TiNbRu2As2 [P-4m2] by PBEsol => D_calc 8.09 g cm⁻³, total density of states (TDOS) at E_F 1.08 per eV per atom
RbVF3 [P6_3/mmc] by HSE06 => calculated E_g (direct) 3.52 eV, D_calc 3.72 g cm⁻³